Simulation summary

We ran r2SCAN on La10Bi8O27 in #1 and found that its hole mass along the a-axis is 0.77 m_e.